a-WO3 surface (4.1 OH nm⁻²) representing the native oxide of tungsten, bis(ethylcyclopentadienyl)ruthenium adsorbed on a full inhibitor layer of butylphosphonic acid (bound by BuPO3H2 + OH* → PC4H10O3* + H2O; 1.4 per nm²), less one molecule per cell,, 1.46 nm² cell by transition-state theory on optB88-vdW//r2SCAN+rVV10 (remark: not checked against measurements; one patch of a glass that a learned potential made; with estimated vibrations) -> activation energy for molecular desorption from the Arrhenius equation at 250 °C 1.53 eV, decadic logarithm of the molecular desorption rate constant in s⁻¹ at 150 °C 0.0, decadic logarithm of the molecular desorption rate constant in s⁻¹ at 250 °C 3.5, decadic logarithm of the molecular desorption rate constant in s⁻¹ at 350 °C 5.8
gas-phase dissociative ionization e⁻ + Ta(NtBu)Br → Ta(NtBu) + Br⁺ + 2 e⁻ by PBE0-D3(BJ)//ωB97X-D3(BJ) (remark: not checked against measurements; includes a large, rough spin-orbit shift; a ground state's spin is unsure) -> Eth (thermochemical, 0 K) 15.74 eV
Si0.5Ge0.5(100)-(2×1), with one H on each dimer atom, etch step (*Ge)(*GeH)(*Si)SiF + HF(g) → (*Ge)(*GeH)SiF2 + *SiH (HF breaking the Si-Si back bond), at the Si that starts bonded to F at 1.61, Si at 2.36, Ge at 2.40 and Ge at 2.46 Å, whose 2.36 Å bond breaks, 1.22 nm² cell by r2SCAN+rVV10 (remark: one random arrangement of the alloy) -> r(Si–F) (newly formed bond, product) 1.60 Å, r(Si–H) (newly formed bond, product) 1.49 Å
rutile TiO2 with 2 Al_Ti and 1 V_O per 16-f.u. cell, lowest arrangement found, (101) film clamped to the lattice of IrO2, space group P1, the ideal rutile cell's axes, single domain at 0 K and fixed strain by PBEsol (remark: the same calculation in r2SCAN+rVV10 missed its lab check; the rutile cell can't hold a distortion that may lower it; a very soft mode makes the permittivity uncertain normal to the film; functionals give different space groups; for one orientation of the dopants; the cell is polar, so this may be a frozen ferroelectric's response; undoped rutile TiO2 comes out much too soft) -> static relative permittivity εr (lowest principal value) 68.2, intermediate principal static dielectric constant 136, maximum principal static relative permittivity 560
the gas-phase reaction Nb(SiMe3)F4 → NbF4 + SiMe3 by ωB97M(2)//PBE0-D3(BJ) (remark: not checked against measurements) -> BDE at 298 K 200.3 kJ/mol
HCl-dosed SiO2 (0001) surface (α-quartz, initially 9.7 geminal Si-OH per nm²) after adsorption of 2.8 HCl per nm², removal of one surface atom as H2O(g), 1.44 nm² cell by r2SCAN+rVV10 (remark: not checked against measurements; an upper bound) -> energy of removal at the most favourable site found, using surface ligands where any are needed 0.88 eV
clean Si0.75Ge0.25(001)-2×1, band of the antisymmetric Ge-H stretch of GeH3 bonded to Si (one mode per cell) at the reacting site after the step GeH4(g) → GeH3* + H* (at the two atoms of one dimer (bare Si and bare Si)), 2.4 nm² cell by r2SCAN+rVV10 (remark: not checked against measurements; this method's intensities are noisy on Si and Ge, and weak ones by twofold or more; the product may have lower forms) -> per-cell infrared absorption intensity for light polarized normal to the surface 0.0 km/mol
pristine W(110), reaction toluidine → C7H8N* + H* (by N-H scission; toluidine = p-toluidine), 1.13 nm² cell, gas at 10 Pa by transition-state theory on r2SCAN+rVV10 (remark: this method missed its lab check on sticking probabilities; with estimated vibrations) -> log₁₀ of the Arrhenius prefactor for the surface reaction starting from the adsorbed state, in s⁻¹, at 250 °C 12.7, common logarithm of the forward reaction rate coefficient (per second, from the adsorbed state) at 250 °C 5.3
wurtzite Al0.67Sc0.33N:Zn (6.25% of cation sites) with compensating N vacancies (2.08% of N sites), stress-free, one quasi-random Al29Sc16Zn3N47 cell, lowest unconstrained path found for polarization reversal in 48 formula units by r2SCAN+rVV10 (remark: not checked against measurements) -> activation barrier for ferroelectric switching 62.7 meV per formula unit
cyclo-C(CCH3)CHCHCHCH adsorbed on the Al/Ni-terminated NiAl(110) surface by RPBE//rev-vdW-DF2 (remark: the same calculation in rev-vdW-DF2 missed its lab check) -> formation energy relative to CH4(g) and H2(g) 10.05 eV
La-doped HfO2/SiO2/Si(001), Si dangling bond (backed by three Si) (charge -1; 0.4 Å into the Si from the Si/SiO2 interface at the channel's lower face; nearest its centre are Si at 0.0 Å, Si at 2.3 Å and Si at 2.4 Å) in a stack by PBEsol on HSE06 geometries (remark: atoms' shifts narrowly missed their lab check; one small model of the interface) -> defect-induced Si 2p XPS binding energy shift in the initial-state approximation, averaged over the 2 atoms forming the lower-valued of 2 sets located 3.8 Å from the center of the defect -0.31 eV, defect-induced initial-state Si 2p binding-energy shift for one atom 3.8 Å from the defect center (higher-valued of 2 site types at that distance) -0.16 eV, initial-state O 1s XPS shift produced by the defect at a single atomic site 3.9 Å from its center -0.19 eV
H(ads) on NiSi(111) with Ni/Si termination and 10.4 O(ads) per nm² already present, 1.16 nm² cell by r2SCAN+rVV10//rev-vdW-DF2 (remark: the same calculation in rev-vdW-DF2 missed its lab check on clean surfaces; the surface itself rearranges; the layer rearranges into a lower form than its reference; the layer has a lower arrangement that the search missed; the search may have missed a lower arrangement of the layer; may include a further rebuilding of the surface) -> H2(g)-referenced formation energy -0.45 eV, shift in adsorption energy vs. the clean surface (positive if weaker) 0.30 eV
hydroxylated (-111) surface of monoclinic ZrO2 with 4.5 bridging OH groups per nm², C atom (bonded to 3 H and Si; one of 6 alike) of intact adsorbed SiMe3(NHSiMe3), coverage 0.75 per nm² by r2SCAN ΔSCF on r2SCAN+rVV10 geometries (remark: its lab check passed, but had no case like this; a bond of the surface opens) -> C 1s binding energy (referenced to the vacuum level of the adsorbate-free surface, calibrated to one measured line) 289.20 eV
4H-silicon carbide, carbon vacancy next to a magnesium substitutional on silicon, 4H polytype, charge -1, spin 1/2, on the hexagonal site of C and the quasi-cubic site of Si, about Cs symmetry, nucleus: Si with 3 C at 1.87 to 1.91 Å, 3.2 Å from the atom with the most spin, mean of 2 alike by PBEsol on HSE06 geometries (remark: the isotropic part lacks core polarization) -> ²⁹Si isotropic hf coupling (Axx + Ayy + Azz)/3 -61.5 MHz, anisotropic part b of the silicon-29 hyperfine interaction (where A∥ = a + 2b) -8.87 MHz
wurtzite AlN with Zn on 16.7% of the cation sites and Si on 16.7% of the cation sites, stress-free, one quasi-random Al32Zn8Si8N48 cell by HSE06 on r2SCAN+rVV10 geometries (remark: this method missed its lab check) -> computed energy gap (counting any defect levels) 3.97 eV
Ta2N [P-31m], dissolved Ti, rich limits set by the pure elements or spontaneous vacancies, ignoring other compounds by RPBE on r2SCAN geometries (remark: not checked against measurements; a lower, disordered structure isn't counted; this route is in doubt) -> Q_int (equilibrium, Ta-rich, from the most stable site) 8.59 eV, Q_int (equilibrium, N-rich, from the most stable site) 9.76 eV
gaseous AlMe2(CH2tBu), name: dimethyl(neopentyl)aluminium by ωB97M-V without VV10//ωB97X-D3(BJ) (remark: not checked against measurements) -> mean static electronic polarizability volume α′ 17.1 Å^3
isolated P⁰–Fe⁰ atom pair, lowest electronic state found, relative to the separate atoms by scalar-relativistic LDA (remark: not checked against measurements) -> pair interaction energy at an interatomic distance of 1.1 Å 31.00 eV, pair interaction energy at an interatomic distance of 1.2 Å 18.26 eV, pair interaction energy at an interatomic distance of 1.3 Å 9.789 eV, pair interaction energy at an interatomic distance of 1.4 Å 4.123 eV, pair interaction energy at an interatomic distance of 1.5 Å 0.530 eV, pair interaction energy at an interatomic distance of 1.6 Å -1.664 eV
isolated K⁰–Ba⁰ atom pair, lowest electronic state found, positive if the Ba end is positive by scalar-relativistic r2SCAN -> permanent dipole moment (PDM) at R = 2 Å -1.22 D, permanent dipole moment (PDM) at R = 2.2 Å -0.90 D, permanent dipole moment (PDM) at R = 2.4 Å -0.95 D, permanent dipole moment (PDM) at R = 2.6 Å -1.21 D, permanent dipole moment (PDM) at R = 2.8 Å -1.54 D, permanent dipole moment (PDM) at R = 3 Å -1.87 D
gas-phase dissociative electron attachment e⁻ + i-C4H10 → iPr⁻ + CH3, parent molecule: isobutane by B2GP-PLYP-D3(BJ)//ωB97X-D3(BJ) (remark: not checked against measurements) -> Eth (thermochemical, 0 K) 3.93 eV
gas-phase reaction Ru(CO)4(N2) → Ru(CO)4 + N2 by r2SCAN-D4//PBE0-D3(BJ) (remark: this method missed its lab check) -> BDE at 298 K 48.6 kJ/mol
α-alumina [R-3c, No. 167], arsenic substitutional on aluminum, charge -1, spin 1/2, about C3 symmetry, nucleus: O with 3 Al at 1.79 to 1.89 Å, 2.59 Å from the atom with the most spin, mean of 3 alike by PBEsol on HSE06 geometries -> a_iso(¹⁷O) -27.0 MHz, axial component of the ¹⁷O hyperfine tensor, (A∥ − A_iso)/2 -6.08 MHz, ¹⁷O quadrupole coupling constant 2.61 MHz, atomic spin population (Voronoi partitioning) 0.045 electrons
wurtzite GaN doped with 16.7% Y on the cation sites, stress-free, one quasi-random Ga40Y8N48 cell, uniform polarization reversal through the layered hexagonal structure by PBEsol (remark: the same calculation in r2SCAN+rVV10 missed its lab check; real films switch at far lower fields) -> forward-switching intrinsic Ec, from the steepest gradient of the energy–polarization path 29.0 MV/cm, homogeneous-switching coercive field from the path's steepest slope, backward 29.0 MV/cm
B substituting for Si at the Σ5 (210)[001] symmetric tilt grain boundary in fluorite NiSi2, one solute atom per 1.30 nm² by RPBE (remark: not checked against measurements; the fracture surfaces are metastable; the cut leaves faces that lie above the crystal's plain ones) -> Rice-Wang strengthening energy per solute atom (positive = strengthening, negative = embrittling), solute in its most stable site on either fracture surface 0.26 eV